Calculated properties

Formula	System	Functional	Remark	Result
amorphous HfO2 with 6.7 OH per nm²	reaction HfCl4 → HfCl3* + Cl* at a full inhibitor layer of butyltrihydroxysilane (bound by Si(nBu)(OH)3 + OH* → SiC4H11O3* + H2O; 4.2 per nm²), less one molecule per cell,, 1.19 nm² cell, gas at 10 Pa	transition-state theory on r²SCAN+rVV10	not checked against measurements; from a constrained structure, not a true saddle; one patch of a glass that a learned potential made; other bonds change too; the inhibitors move aside, over an unknown barrier; the product can fall back, so it assumes a further step that takes 1 s; the reference layer relaxed to a lower form; the top may be a constrained point on the way into the layer; with estimated vibrations	log10 of the net rate per site in s⁻¹, ignoring competing reactions (150 °C) -1.4; log10 of the net rate per site in s⁻¹, ignoring competing reactions (250 °C) -1.1; log10 of the net rate per site in s⁻¹, ignoring competing reactions (350 °C) -1.3
methylated amorphous SiO2 with 2.8 Si-CH3/nm² and 1.4 OH/nm² (model of SiOCH)	H2 adsorbed on a full inhibitor layer of (dimethylamino)dimethyl(octyl)silane (bound by SiMe2(nOct)(NMe2) + H* → SiC10H23* + C2H7N; 0.7 per nm²), 10 Pa gas pressure, 1.45 nm² cell	transition-state theory on rev-vdW-DF2//r²SCAN+rVV10	r2SCAN+rVV10 missed its lab check on layers' densities and losses; one patch of a glass that a learned potential made; the slab may have a lower form	log10 of the equilibrium fractional coverage by the intact molecule, ignoring reactions (250 °C) -7.8
4H-SiC(0001), with one OH on each top Si atom	reaction O-H* + Hf(NEtMe)4 → O-Hf(NEtMe)3* + HNEtMe (Hf(NEtMe)4 = tetrakis(ethylmethylamido)hafnium), 1.80 nm² cell	r²SCAN+rVV10	on the hexagonally stacked one of this polytype's two terraces	Bader charge of the reacting H atom at the transition state 0.59 e; Bader charge of the reacting Hf atom at the transition state 2.39 e; Bader charge of the reacting N atom at the transition state -1.24 e
a-MoO3 with 4.1 OH/nm² (Mo native oxide model)	MoCl5 adsorbed on a full inhibitor layer of butylphosphonic acid (bound by BuPO3H2 + OH* → PC4H10O3* + H2O; 3.4 per nm²), less one molecule per cell,, simulation cell cross-section 1.46 nm²	transition-state theory on optB88-vdW//r²SCAN+rVV10	not checked against measurements; one patch of a glass that a learned potential made; the reference layer relaxed to a lower form; with estimated vibrations	Arrhenius activation energy of molecular desorption (400 °C) 1.06 eV; log10 of the rate constant of molecular desorption in s⁻¹ (250 °C) 7.1; log10 of the rate constant of molecular desorption in s⁻¹ (400 °C) 9.4; log10 of the rate constant of molecular desorption in s⁻¹ (550 °C) 10.8
theta-TaN(0001), NH-terminated, with NH filling all sites of the next N layer	reaction N-H* + MoF6 → N-MoF5* + HF, simulation cell cross-section 0.89 nm²	rev-vdW-DF2//r²SCAN+rVV10	r2SCAN+rVV10 missed its lab check on barriers; includes a rearrangement of the surface; its electronic state is in doubt	activation barrier (from the adsorbed state) 1.16 eV
bare TiN(100)	Mo(CO)6 adsorbed on a full inhibitor layer of trichloro(propyl)silane (bound by Si(nPr)Cl3 → SiC3H7Cl2* + Cl*; 1.7 per nm²), 1.78 nm² cell, gas at 10 Pa	transition-state theory on optB88-vdW//r²SCAN+rVV10	not checked against measurements; with estimated vibrations	log10 of the equilibrium fractional coverage by the intact molecule, ignoring reactions (250 °C) -3.7
bare W(110) surface	reaction HfCl4 → HfCl3* + Cl* at a full inhibitor layer of (tert-butyl)(dimethylamino)dimethylsilane (bound by SiMe2(tBu)(NMe2) → SiC8H20N* + ½ H2; 2.0 per nm²), less one molecule per cell,, 10 Pa gas pressure, 1.48 nm² cell	transition-state theory on r²SCAN+rVV10	not checked against measurements; with estimated vibrations	Arrhenius activation energy of the reaction from the adsorbed state (250 °C) 0.48 eV; log10 of the prefactor of the reaction from the adsorbed state in s⁻¹ (250 °C) 13.1; log10 of the rate constant of the reaction from the adsorbed state in s⁻¹ (250 °C) 8.5; log10 of the reverse rate constant in s⁻¹ (250 °C) 11.6; log10 of the forward rate per site in s⁻¹, ignoring the reverse reaction (250 °C) 4.1
bare Cu(111) surface	reaction [C4H9S]* + TiI4 → I* + [C4H9S]TiI3 at a full inhibitor layer of butanethiol (bound by BuSH → C4H9S* + ½ H2; 6.1 per nm²), simulation cell cross-section 1.48 nm²	rev-vdW-DF2//r²SCAN+rVV10	not checked against measurements; the separated products may be too high	reaction energy (from the separated reactants to the separated products) 0.23 eV
bare Ru(0001) surface	reaction HfCl4 → HfCl3* + Cl* at a full inhibitor layer of (dimethylamino)dimethyl(octyl)silane (bound by SiMe2(nOct)(NMe2) → SiC12H28N* + ½ H2; 1.9 per nm²), less one molecule per cell,, simulation cell cross-section 1.57 nm²	optB88-vdW//r²SCAN+rVV10	not checked against measurements; the inhibitors move aside, over an unknown barrier; the reference layer relaxed to a lower form; the top may be a constrained point on the way into the layer	transition-state energy (relative to the separated reactants) -0.70 eV; shift of the transition-state energy by the inhibitor (inhibited less uninhibited surface, each at its best site) 1.55 eV
bare Mo(110) surface	reaction Mo(cht)(CO)3 → Mo(cht)(CO)2* + CO* (Mo(cht)(CO)3 = tricarbonyl(cycloheptatriene)molybdenum) at a full inhibitor layer of acetic acid (bound by AcOH → C2H3O* + O* + ½ H2; 3.9 per nm²), less one molecule per cell,, 10 Pa gas pressure, 1.54 nm² cell	transition-state theory on rev-vdW-DF2//r²SCAN+rVV10	not checked against measurements; a higher saddle may lie on the way; the product can fall back, so it assumes a further step that takes 1 s; with estimated vibrations	log10 of the net rate per site in s⁻¹, ignoring competing reactions (150 °C) 0.6; log10 of the net rate per site in s⁻¹, ignoring competing reactions (250 °C) -1.3; log10 of the net rate per site in s⁻¹, ignoring competing reactions (350 °C) -3.8
bare CoSi2(111), ending in a Si-Co-Si trilayer	reaction MoCl5 → MoCl4* + Cl* at a full inhibitor layer of (dimethylamino)trimethylsilane (bound by SiMe3(NMe2) → SiC5H14N* + H*; 2.7 per nm²), 1.10 nm² cell	r²SCAN+rVV10	not checked against measurements; includes a rearrangement of the surface; other bonds change too; the inhibitors move aside, over an unknown barrier	reaction energy (from the separated reactants to the adsorbed products) -2.57 eV
amorphous InGaZnO4 with 6.9 OH per nm²	reaction Ru(dmbd)(CO)3 → Ru(dmbd)(CO)2* + CO (Ru(dmbd)(CO)3 = tricarbonyl(2,3-dimethylbutadiene)ruthenium), 1.16 nm² cell, gas at 10 Pa	transition-state theory on optB88-vdW//r²SCAN+rVV10	not checked against measurements; one patch of a glass that a learned potential made; the slab has a lower form	Arrhenius activation energy of desorption of the gaseous product (250 °C) 0.27 eV; log10 of the rate constant of desorption of the gaseous product in s⁻¹ (250 °C) 12.2
amorphous Al2O3 surface with an OH density of 7.2 nm⁻²	reaction MoCl5 → MoCl5* (between the inhibitors) at a full inhibitor layer of bis(dimethylamino)dimethylsilane (bound by SiMe2(NMe2)2 + H* → SiC4H12N* + C2H7N; 1.8 per nm²), 10 Pa gas pressure, 1.11 nm² cell	transition-state theory on HSE06-D3(BJ)//r²SCAN+rVV10	not checked against measurements; from a constrained structure, not a true saddle; its electronic state is in doubt; one patch of a glass that a learned potential made; the product can fall back, so it assumes a further step that takes 1 s; the slab has a lower form; the top may be a constrained point on the way into the layer; with estimated vibrations	log10 of the net rate per site in s⁻¹, ignoring competing reactions (400 °C) 1.4; log10 of the net rate per site in s⁻¹, ignoring competing reactions (550 °C) -1.4
pristine NiSi(010) in the Pnma setting, where b is the smallest lattice parameter	reaction [C4H9S]* + Hf(NMe2)4 → NMe2* + [C4H9S]Hf(NMe2)3 (Hf(NMe2)4 = tetrakis(dimethylamido)hafnium) at a full inhibitor layer of butanethiol (bound by BuSH → C4H9S* + H*; 4.4 per nm²), less one molecule per cell,, 10 Pa gas pressure, 1.13 nm² cell	transition-state theory on rev-vdW-DF2//r²SCAN+rVV10	not checked against measurements; crowded by its periodic images; from a constrained structure, not a true saddle; other bonds change too; the reference layer relaxed to a lower form; the slab has a lower form; with estimated vibrations	log10 of the net rate per site in s⁻¹, ignoring competing reactions (150 °C) -28.6; log10 of the net rate per site in s⁻¹, ignoring competing reactions (250 °C) -24.5; log10 of the net rate per site in s⁻¹, ignoring competing reactions (350 °C) -21.6
Cu2O(100) with 5.6 bridging OH per 100 Å² (model for the native oxide on copper)	bis(ethylcyclopentadienyl)ruthenium adsorbed on a full inhibitor layer of 3-hexyne (bound by hexyne + H* → C6H11*; 2.8 per nm²), 10 Pa gas pressure, 1.43 nm² cell	transition-state theory on HSE06-D3(BJ)//r²SCAN+rVV10	not checked against measurements; with estimated vibrations	log10 of the equilibrium fractional coverage by the intact molecule, ignoring reactions (250 °C) -8.0
a-WO3 with 4.1 OH/nm² (W native oxide model)	reaction O-H* + HfCl4 → O-HfCl3* + HCl at a full inhibitor layer of trimethoxy(propyl)silane (bound by Si(nPr)(OMe)3 + H* → SiC5H13O2* + CH4O; 2.0 per nm²), less one molecule per cell,, simulation cell cross-section 1.46 nm²	rev-vdW-DF2//r²SCAN+rVV10	not checked against measurements; one patch of a glass that a learned potential made; other bonds change too	reaction energy (from the separated reactants to the adsorbed products) -0.59 eV; reaction energy (from the separated reactants to the separated products) -0.21 eV
hexagonal-phase La2O3(0001) hydroxylated to 10.0 OH groups/nm²	reaction [C6H6N]* + HfCl4 → Cl* + [C6H6N]HfCl3 at a full inhibitor layer of aniline (bound by aniline + OH* → C6H6N* + H2O; 3.3 per nm²), simulation cell cross-section 1.20 nm²	HSE06-D3(BJ)//r²SCAN+rVV10	not checked against measurements; in the adsorbed product the ligand only bridges to the surface; other bonds change too; the slab has a lower form; the surface has many forms, and lower ones may exist	reaction energy (from the separated reactants to the adsorbed products) -1.46 eV
hydroxylated m-ZrO2(-111) with 4.5 bridging OH/nm²	reaction Ru(C6H6)(chd) → Ru(C6H6)* + chd (Ru(C6H6)(chd) = (benzene)(1,3-cyclohexadiene)ruthenium), 10 Pa gas pressure, 1.33 nm² cell	transition-state theory on r²SCAN+rVV10	not checked against measurements	Arrhenius activation energy of desorption of the gaseous product (250 °C) 0.55 eV; log10 of the prefactor of desorption of the gaseous product in s⁻¹ (250 °C) 16.6; log10 of the rate constant of desorption of the gaseous product in s⁻¹ (250 °C) 11.2
β-Mo2N-type W2N(001), tetragonal, bare	reaction MoO2Cl2 → MoO2Cl* + Cl* at a full inhibitor layer of (dimethylamino)trimethylsilane (bound by SiMe3(NMe2) → SiC5H14N* + ½ H2; 2.0 per nm²), less one molecule per cell,, 10 Pa gas pressure, 1.46 nm² cell	transition-state theory on optB88-vdW//r²SCAN+rVV10	not checked against measurements; its electronic state is in doubt; the product can fall back, so it assumes a further step that takes 1 s; the slab has a lower form; with estimated vibrations	log10 of the net rate per site in s⁻¹, ignoring competing reactions (250 °C) 2.6; log10 of the net rate per site in s⁻¹, ignoring competing reactions (400 °C) 2.2; log10 of the net rate per site in s⁻¹, ignoring competing reactions (550 °C) 1.9
clean Ge(100)-p(2×2) with buckled dimers vs. amorphous SiO2 with 4.1 OH/nm²	initial uptake of SiCl4 with no inhibitor, 10 Pa precursor partial pressure	transition-state theory on rev-vdW-DF2//r²SCAN+rVV10 (no better than guessing on published processes)	this method missed its lab check on sticking probabilities; first steps on ideal surfaces, not a film's selectivity; one patch of a glass that a learned potential made; the reference surface relaxed to a lower form; the slab has a lower form; this approach missed its lab check on selectivity; uptake on bare Ge may be too low	log10 of the uptake rate on bare Ge over that on SiO2 (400 °C) 3.5
disordered RuO2 on Ru(0001) with an OH density of 3.8 nm⁻² (ruthenium native-oxide model)	tricarbonyl(trimethylenemethane)ruthenium adsorbed on a full inhibitor layer of pyridine (bound by pyridine → pyridine*; 1.9 per nm²), simulation cell cross-section 1.57 nm²	optB88-vdW//r²SCAN+rVV10	not checked against measurements; its electronic state is in doubt; one patch of a glass that a learned potential made; the reference layer relaxed to a lower form	molecular adsorption energy (negative if bound) -1.20 eV
amorphous TiO2 surface with 4.1 OH per nm², after ligand-exchange chemisorption O-H* + Ru(dmpd)2 → O-Ru(dmpd)* + Hdmpd	reaction Ru(dmpd)* + H2 → RuH(dmpd)* + H* (with that H on an atom that held the fragment), simulation cell cross-section 1.46 nm²	r²SCAN+rVV10	one patch of a glass that a learned potential made; the precursor's own reaction is doubtful	H-O distance at the transition state (a bond that the reaction forms) 1.29 Å; Ru-H distance at the transition state (a bond that the reaction forms) 1.75 Å; H-H distance at the transition state (a bond that the reaction breaks) 1.04 Å; lower bound on the transition state's imaginary frequency 1179 cm-1; zero-point correction to the transition-state energy (relative to the separated reactants) 0.10 eV
germanium (100) surface, 2×1 dimer reconstruction, with one hydrogen atom on each dimer atom	reaction Ge-H* + PH2(tBu) → Ge-PH(tBu)* + H2 (PH2(tBu) = (tert-butyl)phosphine), 10 Pa gas pressure, 1.28 nm² cell	transition-state theory on HSE06-D3(BJ)//r²SCAN+rVV10	r2SCAN+rVV10 missed its lab check on sticking probabilities; with estimated vibrations	Arrhenius activation energy of the reaction from the adsorbed state (250 °C) 1.85 eV; log10 of the rate constant of the reaction from the adsorbed state in s⁻¹ (250 °C) -5.9; log10 of the reverse rate constant in s⁻¹ (250 °C) -7.0; log10 of the reaction probability per collision (250 °C) -18.5
bare Mo(110) versus α-cristobalite SiO2(101) with 4.9 Cl per nm²	initial uptake of bis(ethylbenzene)molybdenum with no inhibitor, precursor at 10 Pa	transition-state theory on r²SCAN+rVV10 (no better than guessing on published processes)	this method missed its lab check on sticking probabilities; first steps on ideal surfaces, not a film's selectivity; this approach missed its lab check on selectivity; uptake on Mo(110) may be too high; uptake on chlorinated cristobalite is rough	log10 of the uptake rate on Mo(110) over that on chlorinated cristobalite (150 °C) 28.7; log10 of the uptake rate on Mo(110) over that on chlorinated cristobalite (250 °C) 24.1; log10 of the uptake rate on Mo(110) over that on chlorinated cristobalite (350 °C) 21.0
wurtzite-structure (B4) CoO(0001) with 5.7 bridging OH per nm², standing in for the native oxide of cobalt	reaction C4H12NOSi* + H* → C4H13NOSi at a full inhibitor layer of bis(dimethylamino)dimethylsilane (bound by SiMe2(NMe2)2 + H* → SiC4H12N* + C2H7N; 2.8 per nm²), simulation cell cross-section 1.40 nm²	transition-state theory on r²SCAN+rVV10	this method missed its lab check on layers' densities and losses; the saddle may be that of another motion	Arrhenius activation energy of the forward reaction (250 °C) 1.82 eV; log10 of the prefactor of the forward reaction in s⁻¹ (250 °C) 13.9; log10 of the rate constant of the forward reaction in s⁻¹ (250 °C) -3.6; log10 of the reverse rate constant in s⁻¹ (250 °C) 10.5
Si0.5Ge0.5(100) surface with each dimer's Si bearing OH and its Ge bearing H, on alternate sides of the dimer row	reaction O-H* + RuO4 → O-RuO3(OH)*, 10 Pa gas pressure, 1.22 nm² cell	transition-state theory on r²SCAN+rVV10	this method missed its lab check on sticking probabilities; a lower path may exist; a lower, reacted state exists; an electron probably moves on adsorption; one random arrangement of the alloy; with estimated vibrations	log10 of the prefactor of the reaction from the adsorbed state in s⁻¹ (250 °C) 12.3; log10 of the rate constant of the reaction from the adsorbed state in s⁻¹ (250 °C) 8.5
2×1 reconstruction of Si(100) with one OH and one H coadsorbed on each dimer and OH at the same end of every dimer in a row	reaction O-[C3H9Si]* + MoCl5 → O-MoCl4* + [C3H9Si]Cl at a full inhibitor layer of (dimethylamino)trimethylsilane (bound by SiMe3(NMe2) + H* → SiC3H9* + C2H7N; 3.4 per nm²), less one molecule per cell,, 10 Pa gas pressure, 1.18 nm² cell	transition-state theory on optB88-vdW//r²SCAN+rVV10	not checked against measurements; an electron may have moved between the precursor and the surface; an unconfirmed saddle; its electronic state is in doubt; with estimated vibrations	log10 of the rate constant of the reaction from the adsorbed state in s⁻¹ (400 °C) -4.1
rutile SnO2(110), hydroxylated (terminal OH: 4.7 nm⁻², bridging OH: 4.7 nm⁻²)	reaction O-H* + MoF6 → O-MoF5* + HF, simulation cell cross-section 1.29 nm²	r²SCAN+rVV10	other bonds change too; sensitive to the slab's thickness	length of the new Mo-O bond in the product 1.76 Å